Computed values

We ran r2SCAN+rVV10 on triclinic C12H12Br2CdN2O2 (space group No. 2) and found that its electron occupation of the 2p subshell per carbon atom is 2.7, its mean energy of the filled carbon 2p states measured from the valence band edge is -5.10 eV, its electron occupation of the 2p subshell per oxygen atom is 4.4, its mean energy of the filled oxygen 2p states measured from the valence band edge is -4.75 eV, its electron occupation of the 4p subshell per bromine atom is 5.6 and its mean energy of the filled bromine 4p states measured from the valence band edge is -1.13 eV. We ran r2SCAN on trigonal Pa2AsON (space group No. 156) and found that its electron occupation of the 4p subshell per arsenic atom is 3.4, its centre of gravity of the occupied As 4p states with respect to the Fermi energy is -2.83 eV, its electron occupation of the 2p subshell per oxygen atom is 4.5, its centre of gravity of the occupied O 2p states with respect to the Fermi energy is -6.41 eV, its electron occupation of the 2p subshell per nitrogen atom is 3.7 and its centre of gravity of the occupied N 2p states with respect to the Fermi energy is -4.32 eV. When Ca2Ni3Ga4 (space group Fmmm) is calculated with r2SCAN, the electron occupation of the 3d subshell per nickel atom is 8.9, the centre of gravity of the occupied Ni 3d states with respect to the Fermi energy is -1.92 eV, the electron occupation of the 4s subshell per gallium atom is 1.4, the centre of gravity of the occupied Ga 4s states with respect to the Fermi energy is -6.26 eV, the electron occupation of the 4p subshell per gallium atom is 2.4 and the centre of gravity of the occupied Ga 4p states with respect to the Fermi energy is -2.99 eV. When tetragonal scandium aluminum germanide Sc4AlGe7 (space group No. 119) is calculated with r2SCAN, the electron occupation of the 4p subshell per germanium atom is 2.8 and the centre of gravity of the occupied Ge 4p states with respect to the Fermi energy is -2.94 eV. We ran r2SCAN on monoclinic hafnium zirconium iridium arsenide HfZrIr2As2 (space group No. 6) and found that its electron occupation of the 5d subshell per hafnium atom is 2.9, its mean energy of the filled hafnium 5d states measured from the valence band edge is -2.60 eV, its electron occupation of the 4d subshell per zirconium atom is 3.0, its mean energy of the filled zirconium 4d states measured from the valence band edge is -2.44 eV, its electron occupation of the 5d subshell per iridium atom is 8.0 and its mean energy of the filled iridium 5d states measured from the valence band edge is -2.92 eV. When tetragonal calcium yttrium telluride Ca4YTe5 (space group No. 139) is calculated with r2SCAN+rVV10, the electron occupation of the 4d subshell per yttrium atom is 2.2, the electron occupation of the 5s subshell per tellurium atom is 1.8, the centre of gravity of the occupied Te 5s states with respect to the Fermi energy is -12.30 eV, the electron occupation of the 5p subshell per tellurium atom is 5.2 and the centre of gravity of the occupied Te 5p states with respect to the Fermi energy is -3.88 eV. When orthorhombic Ce4O4S3 (space group No. 55) is calculated with r2SCAN, the electron occupation of the 5d subshell per cerium atom is 1.4, the centre of gravity of the occupied Ce 5d states with respect to the Fermi energy is -4.19 eV, the electron occupation of the 4f subshell per cerium atom is 1.0, the centre of gravity of the occupied Ce 4f states with respect to the Fermi energy is -1.52 eV, the electron occupation of the 2p subshell per oxygen atom is 4.6 and the centre of gravity of the occupied O 2p states with respect to the Fermi energy is -4.13 eV. When tetragonal silver copper tin telluride AgCu2SnTe4 (space group No. 121) is calculated with r2SCAN+rVV10, the electron occupation of the 5p subshell per tin atom is 2.2, the electron occupation of the 5s subshell per tellurium atom is 1.8, the centre of gravity of the occupied Te 5s states with respect to the Fermi energy is -11.43 eV, the electron occupation of the 5p subshell per tellurium atom is 4.5 and the centre of gravity of the occupied Te 5p states with respect to the Fermi energy is -2.90 eV.